Simulation summary

r2SCAN+rVV10 with HSE06 band edges predicts that Pnna BiTaO4(110) on Pna21 MgSiN2(100) has a valence offset (film less substrate) of -1.61 eV and a conduction offset (film less substrate) of -2.99 eV.

r2SCAN+rVV10 predicts that tetragonal Ta2Si(101) with a tetragonal Sn(100) overlayer has a work of separation of 2.50 J/m², a shortest distance across of 2.60 Å and a contact potential of -0.0594 eV.

r²SCAN predicts that the BaSi–Si(110) interface has an interface energy of 0.774 J/m².

r2SCAN+rVV10 with HSE06 band edges predicts that the tetragonal PdSe(001)/tetragonal CaHI(001) interface has a valence offset (film less substrate) of 1.55 eV and a conduction offset (film less substrate) of -1.46 eV.